HgZn3OTe3 [No. 160] by r²SCAN+D3(BJ)-ATM → formation energy -0.41 eV per atom
MgNb2B6 [No. 191] by HSE06 (remark: doubtful: it includes the strain energy of another functional's geometry) → formation energy -0.66 eV per atom